At the GGA-PBE level, Rh2S3 in Pbcn (no spin) shows a formation enthalpy of -0.49 eV atom⁻¹. As measured, Rh2S3 (Pbcn) has a formation enthalpy of -0.5447 eV/atom (298 K).

According to r2SCAN+rVV10, ScTaPt2Sn2 in I-42d, tetragonal has a formation enthalpy of -0.93 eV atom⁻¹.

At the r2SCAN+rVV10 level, Fe2VBr6 in P2/m, monoclinic shows a formation enthalpy of -0.85 eV atom⁻¹.

At the HSE06 level, BiCuOSe in P4/nmm shows a formation enthalpy of -0.69 eV atom⁻¹.

According to GGA-PBE, C11b niobium disilicide has a formation enthalpy of -0.45 eV atom⁻¹. Measurements on NbSi2 (P6222) find a formation enthalpy of -32.1 kcal/mol (298 K).

According to r²SCAN, NaGeNbO5 in C2/c, monoclinic has a formation enthalpy of -2.40 eV atom⁻¹.

According to GGA-PBE, Ta4W3Os2 in C2/m has a formation enthalpy of -0.17 eV atom⁻¹.

According to r2SCAN+U+rVV10, K2MnCl4 in P21/m has a formation enthalpy of -1.96 eV atom⁻¹.

According to r2SCAN+rVV10, Sr(HSO4)2·H2O in C2 has a formation enthalpy of -1.66 eV atom⁻¹.

According to r2SCAN+U, Mg3Fe3O8 in R-3m, rhombohedral has a formation enthalpy of -2.18 eV atom⁻¹.

According to r2SCAN+rVV10, vanadium(III) oxyfluoride (VOF) in P2_1/m, monoclinic has a formation enthalpy of -2.96 eV atom⁻¹.

At the r²SCAN level, Fe6ZnInH2 in P-6m2 shows a formation enthalpy of 0.07 eV atom⁻¹.

At the r2SCAN+rVV10 level, Cs3AuBr2 in Immm, orthorhombic shows a formation enthalpy of -1.42 eV atom⁻¹.

According to HSE06, corundum-type Mg4Ta2O9 in P-3c1 has a formation enthalpy of -2.93 eV atom⁻¹.

According to r2SCAN+U, Rb2KCrO4 in P21 has a formation enthalpy of -1.98 eV atom⁻¹.

At the r2SCAN+rVV10 level, Tl2SiTe3 in P-1, triclinic shows a formation enthalpy of -0.24 eV atom⁻¹.

According to r²SCAN, BaSrAlVO6 in F-43m, cubic has a formation enthalpy of -3.05 eV atom⁻¹.

According to r²SCAN, VAuAl in P6_3/mmc, hexagonal has a formation enthalpy of -0.40 eV atom⁻¹.

At the GGA-PBEsol level, antiperovskite Sc3InC in Pm-3m, cubic shows a formation enthalpy of -0.73 eV atom⁻¹.

According to r²SCAN, VCrReMn in P4/nmm, tetragonal (treated as non-magnetic) has a formation enthalpy of 0.03 eV atom⁻¹.

At the GGA-PBE level, YVO4 in I41/amd shows a formation enthalpy of -3.05 eV atom⁻¹.

According to r2SCAN+D4, PS4 in P1, triclinic has a formation enthalpy of -0.10 eV atom⁻¹.

According to r²SCAN, Ag2MnGaTe4 in Pmn2_1, orthorhombic has a formation enthalpy of -0.30 eV atom⁻¹.

At the r²SCAN level, Rh3PbB in Pm-3m, cubic shows a formation enthalpy of -0.23 eV atom⁻¹.